First-principles data

r2SCAN gives Ti8CN3 (space group Cmmm) a bulk elastic modulus of 211 GPa.
r2SCAN gives hexagonal HfRh₃Ge₂ (space group P6₃/mmc) a bulk elastic modulus of 208 GPa.
r2SCAN predicts that tetragonal Ga₂MoO₆ (space group P4₂/mnm) has a bulk elastic modulus of 220 GPa.
r²SCAN+rVV10 predicts that tetragonal Sc₂Mg₃ (space group I4/mmm) has a bulk elastic modulus of 49 GPa.